According to MS-PBEl, a neutral Cr vacancy in Ta2CrRu [Fm-3m] (32-atom cell, from the pure elements) (remark: doubtful: it includes the strain energy of another functional's geometry) has an E_form of 1.91 eV. At the DFT (r2SCAN) level, a neutral Pd vacancy defect (site 1 of 5) in tetragonal ZrPd₁₄Sn [P4/mmm] (32-atom cell, chemical potentials of the pure elements) shows an E_form of 1.58 eV. At the MACE-MPA-0+D3(BJ) (machine-learned potential) level, a neutral H vacancy in Rb2PdH6 [Fm-3m] (36-atom cell, from the pure elements) shows an E_form of 0.64 eV. At the SevenNet-0 (machine-learned potential) level, a neutral In-on-Pd antisite defect (next to 6 Au, 2 In and 4 Pd) in orthorhombic Pd₆Au₅In [Immm] (36-atom cell, chemical potentials of the pure elements) shows an E_form of -0.30 eV. According to hybrid DFT (HSE06), a neutral Te-on-In antisite defect in a sheet of InSb₂Te₄ (28-atom cell, chemical potentials of the pure elements) (remark: doubtful: it includes the strain energy of another functional's geometry) has an E_form of 1.23 eV. According to r2SCAN+D3(BJ)-ATM, a neutral N vacancy defect in rhombohedral Ti₅Al₂C₂N [R3̄m] (40-atom cell, chemical potentials of the pure elements) has an E_form of 5.10 eV. According to DFT (r2SCAN), a neutral Si-on-Ti antisite (next to 8 Si and 4 Ti) in ZrTi3V2Si6 [Pm] (24-atom cell, from the pure elements) has an E_form of 2.03 eV. According to r2SCAN+SOC, a neutral As vacancy defect (next to 2 Ca, 1 Hf and 3 Y) in monoclinic CaY₂HfAs₄ [P2/m] (32-atom cell, chemical potentials of the pure elements) (remark: doubtful: it includes the strain energy of another functional's geometry) has an E_form of 3.09 eV. According to r2SCAN+D3(BJ)-ATM, a neutral Y vacancy (14-fold site) in Y5Ag2In [I4/mcm] (32-atom cell, from the pure elements) has an E_form of 1.71 eV. At the vdW-DF level, a neutral Ir vacancy defect in trigonal NaIrS₂ [P3̄m1] (36-atom cell, chemical potentials of the pure elements) (remark: doubtful: it includes the strain energy of another functional's geometry) shows an E_form of 1.81 eV. According to AM05, a neutral Ge-on-Sn antisite defect in tetragonal AgSn₂GeAs₄ [I4̄2m] (32-atom cell, chemical potentials of the pure elements) (remark: doubtful: it includes the strain energy of another functional's geometry) has an E_form of 0.18 eV. At the TM level, a neutral Zr vacancy defect in monoclinic ZrNbO₄ [C2/m] (36-atom cell, chemical potentials of the pure elements) (remark: doubtful: it includes the strain energy of another functional's geometry) shows an E_form of 3.38 eV. According to DFT-PBEsol, a neutral Fe vacancy defect in hexagonal Fe₃GaSn₂ [P6/mmm] (36-atom cell, chemical potentials of the pure elements) (remark: doubtful) has an E_form of 1.38 eV. At the DFT (LDA) level, a neutral Zn vacancy defect (next to 3 Al and 9 Zn) in hexagonal Zn₄Al₃ [P6₃/m] (supercell of 28 atoms, under aluminum-rich conditions) (remark: doubtful: it includes the strain energy of another functional's geometry) shows an E_form of 0.31 eV. According to BEEF-vdW, a neutral Ba vacancy defect in cubic Ba₄LaSn₃O₁₂ [Im3̄m] (40-atom cell, chemical potentials of the pure elements) (remark: doubtful: it includes the strain energy of another functional's geometry) has an E_form of 8.45 eV. According to DFT (r2SCAN), a neutral C vacancy (site 3 of 3) in Ti6C5O [C2/m] (36-atom cell, from the pure elements) has an E_form of 1.26 eV. At the PET-OMat-S (machine-learned potential) level, the neutral In self-interstitial in monoclinic InGa₄AlSb₆ [P2] (24-atom cell, chemical potentials of the pure elements) shows an E_form of 1.71 eV. At the OFR2 level, the neutral N self-interstitial in orthorhombic MgZr₃N [Cmcm] (30-atom cell, chemical potentials of the pure elements) (remark: doubtful: it includes the strain energy of another functional's geometry) shows an E_form of -3.09 eV. At the MACE-MPA-0 (machine-learned potential) level, a neutral Ga-on-Se antisite defect (site 5 of 8) in trigonal InGa₃Al₄Se₈ [P3m1] (48-atom cell, chemical potentials of the pure elements) (remark: doubtful: it includes the strain energy of another functional's geometry) shows an E_form of 2.36 eV. At the r2SCAN+rVV10 level, a neutral Sr vacancy defect in monoclinic SrCuCrS₃ [P2₁/m] (24-atom cell, chemical potentials of the pure elements) shows an E_form of 5.27 eV. At the MACE-MPA-0 (machine-learned potential) level, neutral H at an interstitial site in tetragonal RuCuAl₃ [I4mm] (25-atom cell, chemical potentials of the pure elements) shows an E_form of 0.62 eV. At the hybrid DFT (HSE06) level, a neutral Ga-on-In antisite (site 1 of 2) in In4GaTe3Se2 [C2/m] (30-atom cell, from the pure elements) (remark: doubtful: it includes the strain energy of another functional's geometry) shows an E_form of 0.19 eV. At the rVV10 level, a neutral Se vacancy defect (site 2 of 3) in triclinic PdSe₆Br₂ [P1̄] (27-atom cell, chemical potentials of the pure elements) shows an E_form of 0.99 eV. At the SOGGA level, a neutral Sc interstitial in Sc4BiSb2 [I-42d] (28-atom cell, from the pure elements) (remark: doubtful: it includes the strain energy of another functional's geometry) shows an E_form of 2.12 eV.